HSE06 predicts that the (110) surface of CaSc4Pd5 [P4/mmm] (7.0 Å film) has an average DOS within approximately ±0.2 eV of the Fermi level of 0.498 states/eV per atom.
BLYP predicts that the (001) surface plane of PdHg [P2<sub>1</sub>3] (13.0 Å thick film) has an average DOS within approximately ±0.2 eV of the Fermi level of 0.281 states/eV per atom.
HSE06 gives Ti<sub>4</sub>Nb<sub>4</sub>Rh [I4/mmm] an average DOS within approximately ±0.2 eV of the Fermi level of 1.111 states/eV per atom.
r²SCAN predicts that the (001) surface of NbVSi [Pnma] (11.8 Å film) has an average DOS within approximately ±0.2 eV of the Fermi level of 0.598 states/eV per atom.
PBEsol gives the (100) surface of MoCoNi2 [I4/mmm] (7.0 Å film) an average DOS within approximately ±0.2 eV of the Fermi level of 1.245 states/eV per atom.
WC predicts that the (010) surface plane of Hf<sub>2</sub>ZrIn<sub>3</sub> [Cmmm] (13.1 Å thick film) has an average DOS within approximately ±0.2 eV of the Fermi level of 0.709 states/eV per atom.
HSE06 gives Ga<sub>3</sub>NAsSb [Imm2] an average DOS within approximately ±0.2 eV of the Fermi level of 0.155 states/eV per atom.
HISS predicts that the (10-10) surface plane of HfNiAuAl [P-3m1] (11.0 Å thick film) has an average DOS within approximately ±0.2 eV of the Fermi level of 0.412 states/eV per atom.
SG4 predicts that MgTaNi<sub>2</sub> [P4/mmm] has an average DOS within approximately ±0.2 eV of the Fermi level of 0.574 states/eV per atom and an average electron speed at the Fermi level of 3.834 10⁵ m/s.
r²SCAN predicts that the (001) surface plane of SrRh<sub>2</sub>As<sub>2</sub> [P2<sub>1</sub>/c] (16.7 Å thick film) has an average DOS within approximately ±0.2 eV of the Fermi level of 0.360 states/eV per atom.
r²SCAN gives the (001) surface plane of cubic CrN (18.2 Å thick film) (remark: not the ground state) an average DOS within approximately ±0.2 eV of the Fermi level of 0.301 states/eV per atom, a spin polarisation in the vicinity of the Fermi level of 76.70 % and a maximum site-projected spin moment of 2.943 μB.
PBEsol predicts that Ti<sub>2</sub>Ru [Cmcm] has an average DOS within approximately ±0.2 eV of the Fermi level of 0.792 states/eV per atom.
PBEsol predicts that the (001) surface plane of TiAl<sub>12</sub> [Im-3] (7.6 Å thick film) has an average DOS within approximately ±0.2 eV of the Fermi level of 0.413 states/eV per atom.
r²SCAN gives the (100) surface plane of Sr<sub>2</sub>PbGe<sub>2</sub> [Cmmm] (8.1 Å thick film) an average DOS within approximately ±0.2 eV of the Fermi level of 0.680 states/eV per atom.
HISS predicts that the (110) surface plane of Hf<sub>2</sub>Ru [P4/mmm] (9.1 Å thick film) has an average DOS within approximately ±0.2 eV of the Fermi level of 0.532 states/eV per atom.
PBEsol gives the (001) surface plane of Ti<sub>3</sub>MoC<sub>3</sub> [Cmcm] (4.3 Å thick film) (remark: doubtful) an average DOS within approximately ±0.2 eV of the Fermi level of 0.208 states/eV per atom.